Simulation summary

Ti2AgAl3 (space group P3m1)
functional: r²SCAN
ΔH_f: -0.10 eV atom⁻¹